Simulation summary

compound	space group	case	method	remark	trapping energy E$_{trap}$ [eV]
rhombohedral ordered CdTe$_{0.25}$Se$_{0.75}$	#160	self-trapped electron polaron	r²SCAN+rVV10	no self-trapped carrier was found	0.00